DFT results

Compound & Symmetry & System & Method & Result \\
\hline
trigonal Mg$_{2}$Al$_{2}$S$_{5}$ & #164 & - & a learned potential, on slabs that it relaxed and DFT didn't & weighted surface energy ⟨γ⟩ from the Wulff construction (slabs optimised with an ML potential, not with DFT) 0.23 J/m²; Wulff area fraction of the main facet family from slabs relaxed with a machine-learning potential but not with DFT 73 %; flatness of the Wulff polyhedron based on surface slabs relaxed only with a machine-learned force field 5.05; equilibrium morphology elongation (slabs optimised with an ML potential, not with DFT) 1; Wulff shape sphericity (MLIP-relaxed slabs, no DFT relaxation) 0.60 \\
Ca2Ni7AlP3 & I-4m2 & - & r2SCAN meta-GGA & bulk modulus 141 GPa \\
orthorhombic Fe$_{2}$CuGe$_{2}$ & #51 & (211) surface plane & r2SCAN meta-GGA & E$_{surf}$ 1.51 J/m² \\
orthorhombic Sr$_{2}$Pt$_{2}$Cu & #71 & (112) surface plane & learned potential, on a structure that it relaxed and DFT didn't & machine-learning force field (MLFF) adsorption energy ΔE$_{ads}$ of H at a geometry relaxed only with the MLFF -0.59 eV \\